{"formula": "Ba5Au2Bi", "sg": "Fmmm", "case": "La substituting for Ba (14-fold site), 1 in 20", "xc": "AM05", "remark": "doubtful", "net μ_spin per cell [Bohr magnetons]": 0.011, "maximum local spin moment [Bohr magnetons]": 0.001}
{"formula": "Ta2Nb2C3", "case": "(11-20)-oriented slab, about 8 Å thick (on the ordered crystal's own axes), with V for the outermost Ta", "xc": "HSE06", "density of states within about 0.2 eV of the Fermi energy [states/eV per atom]": 0.329, "spin polarization near EF [%]": 10.62, "maximum local spin moment [Bohr magnetons]": 1.271}
{"formula": "SrCa2Zn2Ga2(11-20) slab", "sg": "#166", "case": "11.2 Å film", "xc": "PBEsol", "specific surface energy [J m-2]": 0.9}
{"formula": "Ta2Ti3Pt3", "sg": "Cmmm", "xc": "LAK", "calculated band-gap energy [eV]": 0.0}